Simulation summary

* 4H-SiC, Hg-for-Si substitution, 4H polytype, charge 0, spin 1, on the hexagonal site of Si, about Cs symmetry, nucleus: Si with 4 C at 1.85 to 1.89 Å, 1.85 Å from the atom with the most spin, mean of 4 alike: HSE06 spin-up minus spin-down electron count in the atom's Voronoi cell 0.005 electrons, spin-up minus spin-down s occupation in the atom's PAW sphere -0.002 electrons, p contribution to the site's PAW-sphere spin magnetisation -0.005 electrons, d-projected spin magnetization within the atom's PAW sphere 0.008 electrons
* CH2C(C)NH2(ads) → CHC(C)NH2(ads) + H(ads) on CoSi2(110) with mixed Co/Si termination: harmonic transition-state theory on RPBE//rev-vdW-DF2 log10 of the rate constant of the forward reaction in s⁻¹ at 200 °C 11.5, log10 of the rate constant of the forward reaction in s⁻¹ at 300 °C 12.0, log10 of the rate constant of the forward reaction in s⁻¹ at 400 °C 12.3, log10 of the site-normalized backward rate constant in s⁻¹ at unit coverages, 300 °C 9.4
* α-cristobalite SiO2(101) with 4.9 NH2 per nm², etch step (*O)3Si(NH2) + H2O(g) → (*O)2Si(NH2)(OH) + *OH (H2O breaking the Si-O back bond), 1.63 nm² cell: transition-state theory on r2SCAN+rVV10 (remark: this method missed its lab check on barriers; the surface is metastable, as it has a lower form) common logarithm of the rate in s⁻¹ per empty site for crossing the barrier from the gas at 1 Torr and 25 °C -16.5, common logarithm of the rate in s⁻¹ per empty site for crossing the barrier from the gas at 1 Torr and 250 °C -8.7, common logarithm of the rate in s⁻¹ per empty site for crossing the barrier from the gas at 1 Torr and 600 °C -4.4, log10 of the rate constant in s⁻¹ for passage from the adsorbed state through the TS at 25 °C -14.9, log10 of the rate constant in s⁻¹ for passage from the adsorbed state through the TS at 250 °C -3.6, log10 of the rate constant in s⁻¹ for passage from the adsorbed state through the TS at 600 °C 2.4
* hydroxylated α-Al2O3(0001) surface with 15.3 bridging OH groups per nm², band of the O-H stretch of weakly hydrogen-bonded OH bonded to two Al (one mode per cell) at the reacting site after the step O-H* + MoOCl4 → O-MoOCl3* + HCl, supercell cross-section 1.4 nm²: r2SCAN+rVV10 (remark: the product may have lower forms) average bond length for the stretching mode 0.966 Å, Cartesian interatomic force constant along the bond 46.9 eV/Å², H···Cl hydrogen-bond length 2.36 Å
* wet-chemical oxidation of the Ge-Si bond of the SiGe model cluster GeH(SiH3)(OH)-SiH3 by AcOOH with HF in water, microsolvated with 3 more H2O, 1 mol/L etchant, pre-formed etchant complex, alternative route, oxidation in several steps: PBE0-D3(BJ)/SMD//B3LYP-D4 (remark: this method missed its lab check; ωB97M-V's barriers for Ge and SiGe are far above those from measured etch rates) free energy of activation ΔG_act (25 °C, max. rise from reactants or any prior minimum) 66.9 kJ/mol
* dissociation of adsorbed CH3CH2I into adsorbed C2H5 and I on (CH3)3CN-precovered Mo(110) (2.9 (CH3)3CN per nm²), cell cross-section 1.75 nm^2: rev-vdW-DF2 (remark: this method missed its lab check on clean surfaces' barriers; the clean surface's cell may differ in width) change in transition-state energy from the clean surface, with both energies relative to the gas 0.48 eV
* Mg at the Σ13 (431)[-111] symmetric tilt grain boundary in fcc Cu, solute coverage of one atom per 0.98 nm²: r2SCAN (remark: not checked against measurements) solute segregation energy at the fracture surface, lowest-energy site of both surfaces, relative to a substitutional site in bulk Cu (negative means attraction to the surface) -0.90 eV
* the second transition state in the aqueous cleavage of the Si-O bond of Si(OH)3-OH by water (helped by H2SO4), 3 further explicit waters, etchant at 1 mol/L, its parts already together, associative path; at this point: H transfer: ωB97M-V/SMD//B3LYP-D4 Wiberg bond index of the Si–O bond to the leaving group 0.39, partial charge on the central Si from IAO population analysis 1.90 e, net atomic charge of the leaving O from IAO population analysis -0.70 e
* reaction Ta((CH3)3CN)(N(CH3)2)* → Ta(N(CH3)2)* + (CH3)3CN* on Al-terminated Al3Ta(110) precovered with 17.2 Al per nm², cell cross-section 1.4 nm^2: rev-vdW-DF2 (remark: this method missed its lab check on clean surfaces' barriers; the surface itself rearranges; an adsorbed state may be short-lived; the barrier may be too high, as the path starts above the reactants' lowest state; the saddle has no imaginary mode on a rigid slab; a lower path, on which other bonds change too, may exist) activation energy of the reverse reaction from the separately adsorbed products 1.03 eV
* tetragonal TiAlN2 [#141], interstitial Cr, alloy with an ordered atomic arrangement: r2SCAN (remark: not checked against measurements) dissolution energy of Cr, referenced to bulk Cr 8.82 eV
* hexagonal NbN [#187], Be diffusion via vacancies, N-site substitutional–vacancy pair, vacancy also on the N site: r2SCAN Bader charge on Be at the saddle point 0.75 e, transition-state beryllium magnetic moment 0 μ_B, V_rel (saddle point) 7.3 Å3, shortest Be-Nb interatomic distance at the saddle point 2.21 Å
* antipolar orthorhombic (Pbca) Hf0.5Zr0.5O2, clamped to the polar phase's (101) plane at +3% biaxial strain, in its own lowest orientation, one quasi-random Hf16Zr16O64 cell: LDA (remark: not checked against measurements) energy above the polar Pca2_1 film -9.8 meV per formula unit
* orthorhombic Sb2Se3, B-for-Se substitution, 4c Wyckoff site, 5 Sb neighbors, mean distance 3.00 Å: r2SCAN+rVV10 with HSE06 band edges lowest value of q among the stable charge states -3 e
* single Mo atom on freestanding 1T-SnS2 monolayer with one S vacancy in the top S layer: rev-vdW-DF2 on r2SCAN+rVV10 geometries (remark: the same calculation in r2SCAN+rVV10 missed its lab check; may not be converged) transition-state energy of through-layer migration, adatom on the pristine layer as reference 0.72 eV
* cubic Sc2O3, missing O atom, N↑ − N↓ equivalent to 0 μB at q = 0 and 1 μB at q = -1: r2SCAN (remark: one charge would lose its carrier to a band; such values missed their lab check) reorganization energy in charge state 0, from the optimized geometry of charge state -1 0.68 eV, S (q = 0, from the q = -1 geometry) 12, effective mode energy in charge state 0, one-dimensional 0/-1 configuration coordinate 45 meV, effective mode energy in charge state -1, one-dimensional 0/-1 configuration coordinate 39 meV, spectral width of the emission at T = 0 K (h⁺ capture, initial q = -1) 0.50 eV
* regular O atom near the interface of amorphous SiO2 on rutile SnO2(101), 5.8 Å into the amorphous SiO2 from interface 1, total charge +1, reaction: O-H → H on another O, sought towards the channel's middle: HISS (remark: one path at one site in one model; not checked against measurements) activation energy of the forward reaction 0.63 eV, reverse barrier 1.13 eV, ΔE = E_final − E_initial -0.50 eV
* gaseous In(NMe3)⁻, triplet, in loosely held pieces, anion of: (trimethylamine)indium: ωB97X-D3(BJ) In–N separation 4.399 Å
* tetragonal HfSiO4 [#141], P-for-Si substitution next to a Ti-for-Hf substitution, charge 0, spin 1/2, about C2v symmetry, nucleus: P with 4 O at 1.52 to 1.56 Å, part of the defect, 3.22 Å from the atom with the most spin: DD-PBE0 on HSE06 geometries (remark: the isotropic part lacks core polarization) ³¹P isotropic hyperfine interaction a_iso -0.62 MHz, dipolar ³¹P hyperfine coupling T (A∥ = A_iso + 2T) -0.94 MHz
* GaAs, Nb-for-Ga substitution, N↑ − N↓ equivalent to 1 μB at q = +1 and 2 μB at q = 0: HISS (remark: such barriers missed their lab check, and real ones can be far lower) classical barrier for hole capture at charge state 0 (configuration-coordinate diagram) 0.04 eV, ΔE_b for h⁺ capture (Marcus), initial charge state 0 0.04 eV
* planar-constrained hexagonal h-GaN with 12.5% of the cations replaced by Sr and 12.5% by Sn, zero pressure, one Ga36Sr6Sn6N48 SQS: PBEsol (remark: not checked against measurements) energy above the wurtzite phase 357.5 meV per formula unit
* hexagonal WS2 (2H, P63/mmc) with 6.25% F occupancy of the S site (2.3×10²¹ F atoms/cm³), bulk layered, fixed cell of the undoped crystal (r2SCAN+rVV10), periodic neutral dopants, mirror-only m site, SOC excluded: HSE06 on r2SCAN+rVV10 geometries (remark: not checked against measurements; another form is close in energy, and other methods may prefer it) shift of the lowest majority-spin component of the split CBM relative to the undoped CBM -0.159 eV, spectral weight of the lowest majority-spin level of the split conduction band minimum 31 %, doping-induced conduction band edge shift ΔE_c for the second split level from the bottom (majority spin) -0.016 eV, spectral weight of the second-lowest component of the split conduction band edge, spin majority 14 %, doping shift of the third-lowest level of the split conduction-band edge in the majority-spin channel 0.125 eV, spectral weight of the third-lowest level into which the conduction band edge splits, majority spin 20 %
* second intermediate in the aqueous cleavage of the Si-N bond of Si(OSi(OH)3)(OH)2-NHSiH3 (a cluster model of nitride with silica on it) by OH⁻ with N(CH3)4⁺, 3 further explicit waters, etchant at 1 mol/L, its parts already together, associative path; at this point: adduct: ωB97M-V/SMD//B3LYP-D4 Wiberg bond index of the Si–N bond to the leaving group 0.37, partial charge on the central Si from IAO population analysis 1.86 e, net atomic charge of the leaving N from IAO population analysis -0.94 e
* rutile GeO2, Si-for-Ge substitution next to a missing O atom, q = +2, C2v: PBEsol at r2SCAN's lattice defect bond length d_Si-O (shortest) 1.667 Å
* Ni at the Mo(110)/TiN(111) coincidence interface with N-terminated TiN, substitutional solute on the Mo sublattice at 2.9 Å from the interfacial plane, 0.98 nm² per solute, 14:13 supercell matching, rotation 0.8°, in-plane strain in TiN of 0.2% and -2.7%: r2SCAN (remark: not checked against measurements; an idealized interface, with no sites tried inside the TiN) impurity segregation energy with respect to the substitutional position in bulk Mo (negative = attractive) -0.54 eV